First-principles data

β-diplatinum silicide by HISS -> density of states within about 0.2 eV of the Fermi energy 0.148 states/eV per atom
BaLaF5 (C2/c) by GW (G₀W₀@HSE06) -> calculated lowest direct bandgap 10.93 eV